ωB97X-D3(BJ) predicts that gaseous Ag(MeCp)⁺ (doublet, cation of: (methylcyclopentadienyl)silver) has a Hirshfeld charge on the Ag atom of 0.61 e, a Hirshfeld charge on the methylcyclopentadienyl ligand of 0.39 e, a Hirshfeld spin population on the Ag atom of 0.02 and a Hirshfeld spin population on the methylcyclopentadienyl ligand of 0.98.